HSE06 gives Ru on Zr's site in monoclinic ZrO2 (P21/c) (charge -1, spin 1/2, about C1 symmetry, nucleus: O with 3 Zr at 2.09 to 2.15 Å, 2.72 Å from the atom with the most spin) a ¹⁷O isotropic hyperfine coupling constant of -22.5 MHz, a uniaxial hyperfine constant b of the oxygen-17 nucleus (A∥ = a + 2b) of -5.70 MHz, a ¹⁷O nuclear quadrupole coupling e²Qq/h of 1.46 MHz, a nuclear quadrupole coupling asymmetry η of 0.46, an atomic spin population (Voronoi partitioning) of 0.038 electrons and a s-orbital spin population in the atom's PAW sphere of 0.003 electrons. r2SCAN on HSE06 geometries gives the Mg_Hf–Ta_Hf complex in ferroelectric orthorhombic HfO2 (charge 0, spin 1/2, about C1 symmetry, nucleus: O with 3 Hf at 2.01 to 2.22 Å, 2.58 Å from the atom with the most spin) (remark: this charge is never the stable one; the electron may be partly the host's own; in a test radical the isotropic part was over 25% off the all-electron value) a ¹⁷O isotropic hyperfine coupling constant of -16.8 MHz and a uniaxial hyperfine constant b of the oxygen-17 nucleus (A∥ = a + 2b) of -14.9 MHz.